Ti-doped α-Ga<sub>2</sub>O<sub>3</sub> (space group R-3c), 1.56% Ti on the Ga sublattice, 6.5×10²⁰ cm⁻³, periodic array of neutral dopants, undoped r2SCAN lattice, site symmetry 1, no SOC / r2SCAN (remark: not checked against measurements; another form is close in energy, and other methods may prefer it; dopant states pin the Fermi level, so the carrier count is an estimate) / mean energy of the third-lowest majority-spin Ti d level in the conduction band (above the valence band edge): 6.52 eV / bottom of the third-lowest majority-spin Ti d level in the conduction band (above the valence band edge): 6.49 eV / top of the third-lowest majority-spin Ti d level in the conduction band (above the valence band edge): 6.56 eV / filling of the third-lowest majority-spin Ti d level in the conduction band: 0.0 % / share on Ti of the third-lowest majority-spin Ti d level in the conduction band: 36 %